Computed values

- GeIn2Te4, atomically thin sheet, isotropic in-plane strain of -0.75%: LDA density of states within about 0.2 eV of the Fermi level 0.247 states/eV per atom